Computed values

* ordered In0.5Ga0.5S, atomically thin sheet, on the lattice of InGaSe2: revTPSS (remark: doubtful) VBM depth below vacuum 6.15 eV
* SnBiSbTe4, atomically thin sheet, +1% uniaxial strain in its plane, at right angles to a shortest lattice vector: LAK (remark: doubtful) VBM depth below vacuum 5.04 eV
* CdHgBr4, sheet: PBE VBM depth below vacuum 7.09 eV
* ZrPI, atomically thin sheet: r2SCAN (remark: doubtful) VBM depth below vacuum 6.86 eV
* SbInSe2Te, sheet, +1% biaxial strain in its plane: PBE+D3 VBM depth below vacuum 5.30 eV
* InBCO, atomically thin sheet: r2SCAN (remark: doubtful) VBM depth below vacuum 7.44 eV
* SnZnS2, atomically thin sheet: PBEsol (remark: doubtful) VBM depth below vacuum 5.98 eV
* CaCl2, atomically thin sheet, +3% uniaxial strain in its plane, at right angles to a shortest lattice vector: LDA VBM depth below vacuum 8.18 eV
* MoS2, atomically thin sheet, on the lattice of MoSe2: PBEsol VBM depth below vacuum 5.75 eV
* WSSe, sheet: revPBE VBM depth below vacuum 5.27 eV
* WSeTe, sheet, +1.2% biaxial strain in its plane: PBEsol (remark: doubtful) VBM depth below vacuum 5.37 eV
* ordered Bi2S1.5Te1.5, atomically thin sheet, +3% uniaxial strain in its plane, at right angles to a shortest lattice vector: LDA (remark: doubtful) VBM depth below vacuum 5.56 eV